Simulation summary

Al4PN3 (space group R3m)
functional: PBE+D3
formation enthalpy: -1.1 eV/atom